DFT results

formula & space group & method & mean atomic volume [Å^3/atom] \\
\hline
tetragonal Sn₈Au₂NiCo & I4/mmm, no. 139 & r2SCAN meta-GGA & 22.5 \\